the reaction Si2H6* → 2 SiH3* on Ni/Si-terminated NiSi(111) precovered with 1.9 (EtCp) per nm² (1.54 nm² cell) was studied in rev-vdW-DF2 (remark: this method missed its lab check on clean surfaces' barriers; the barrier may be far too high, as the top wasn't joined to the reactant; any barrier to entering the layer is left out; no saddle, as the path falls straight to the products), where its highest energy on the proposed pathway, relative to the vapor-phase reactant equals -0.01 eV. the reaction RhCl(CO)2* → Rh(CO)2* + Cl* on Rh(211) precovered with 5.6 Cl per nm² (1.07 nm² cell) was studied in r²SCAN+rVV10//rev-vdW-DF2 (remark: the same calculation in rev-vdW-DF2 missed its lab check on clean surfaces' barriers; any barrier to entering the layer is left out; no saddle, and the path may rise further; the slab's lower magnetic state isn't used), where its highest energy on the proposed pathway, relative to the vapor-phase reactant equals -3.35 eV. Within r²SCAN+rVV10//rev-vdW-DF2, the reaction AlH3(N(CH3)3)* → AlH2(N(CH3)3)* + H* on Al-terminated RuAl(100) precovered with 13.0 F per nm² (1.07 nm² cell) (remark: the same calculation in rev-vdW-DF2 missed its lab check on clean surfaces' barriers; the surface itself rearranges; the layer rearranges into a higher form than its reference, and a lower one may exist; no saddle, as the path falls straight to the products; the top lies below the separated reactants or products) is found to have a highest energy on the proposed pathway, relative to the vapor-phase reactant of -2.70 eV. the reaction Ir(C2H4)2(acac)* → Ir(CH3C(O)CC(CH3)O)(C2H4)2* + H* on Ir(111) precovered with 5.0 C2H5 per nm² (1.61 nm² cell, acac: acetylacetonate) was studied in optB88-vdW//rev-vdW-DF2 (remark: the same calculation in rev-vdW-DF2 missed its lab check on clean surfaces' barriers; the barrier may be far too high, as the top wasn't joined to the reactant; any barrier to entering the layer is left out; no saddle, as the path falls straight to the products), where its highest energy on the proposed pathway, relative to the vapor-phase reactant equals 1.80 eV.